Computed values

Calculations on Mg14MnBi (space group P-6m2) with DFT-HSE06 yield an electronic density of states near the Fermi level (within about 0.4 eV) of 0.380 states/eV per atom, a spin polarisation in the vicinity of the Fermi level of -13.49 % and a highest spin magnetic moment among all atomic sites of 4.648 μB.
Calculations on the (001) surface plane of SnTiS₄ (space group P2₁/c) (9.1 Å film) with DFT-HSE06 yield an ionization energy of 5.80 eV.
Calculations on a neutral In vacancy in Sc2InN3 (space group P2/m) (24-atom cell) with DFT (LDA) yield a total spin moment per cell of 0.978 μB and a highest spin magnetic moment among all atomic sites of 0.355 μB.
Calculations on Ga₂InTeSSe (space group Cm) with DFT (LDA) yield a calculated band gap of 0.60 eV.